Computed values

Task: estimate the RPBE//rev-vdW-DF2 result for the reaction SiH2Cl2* → SiHCl2* + H* on Ni/Si-terminated NiSi(111) precovered with 0.6 iPr-dad per nm² (1.54 nm² cell, iPr-dad: 1,4-diisopropyl-1,4-diazabutadiene) (remark: the reactant is unbound in this method, so this means little).
Answer: activation barrier from the adsorbed reactant 0.49 eV

Task: estimate the r2SCAN+rVV10//rev-vdW-DF2 result for the reaction Al(MeCp)Cl2* → AlCl2* + (MeCp)* on Al-terminated D023-ZrAl3(110) (remark: the same calculation in rev-vdW-DF2 missed its lab check).
Answer: activation barrier from the adsorbed reactant 0.46 eV and energy of the transition state relative to the gas-phase reactant -1.90 eV